PET-OMAD-S (machine-learned potential) predicts that orthorhombic AlSc<sub>6</sub>N<sub>7</sub> (Immm) (under biaxial strain of +1.6% in the (001) plane) has an elastic strain energy of 7.804 meV/atom and an average of the two in-plane principal stresses (tension taken as positive) of 7.056 GPa.
r²SCANh predicts that In3PAsSb (Cm) has an atomic volume of 29.4 Å³ per atom.
PBEsol gives cubic LuSr<sub>2</sub>AsO<sub>6</sub> (Fm-3m) an ε<sub>s</sub> of 28.2.
PBEsol gives tetragonal Cu<sub>2</sub>HfMg (P4/mmm) a lowest q = 0 optical phonon frequency ν<sub>opt</sub> (minus sign if imaginary) of 133.4 cm⁻¹, an ab-plane electron-phonon resistivity at room temperature of 23.05 micro-ohm cm, a c-axis electron-phonon resistivity at room temperature of 20.17 micro-ohm cm, an electron-phonon coupling parameter of 0.561 and a conduction-electron mean free path at room temperature of 5.425 nm.
r2SCAN predicts that monoclinic Cu<sub>2</sub>RbCs<sub>3</sub>P<sub>2</sub> (Pm) has a lowest q = 0 optical phonon frequency ν<sub>opt</sub> (minus sign if imaginary) of 35.58 cm⁻¹.
HSE06 predicts that HfCoGe2 (P4/nmm) (+1.5% biaxial strain in the (110) plane) (remark: doubtful: the k-mesh, or the interpolation on it, may be too coarse) has a DOS within ~0.2 eV of E<sub>F</sub> of 0.293 states/eV per atom.
PET-MAD-S 1.6 (machine-learned potential) predicts that Hf3TaAl2C2 (P3m1) has a lowest q = 0 optical phonon frequency ν<sub>opt</sub> (minus sign if imaginary) of 58.54 cm⁻¹.
PBEsol gives monoclinic CdLiRbO<sub>2</sub> (C2/m) (under biaxial strain of +3% in the (001) plane) an atomic volume of 16.6 Å³ per atom.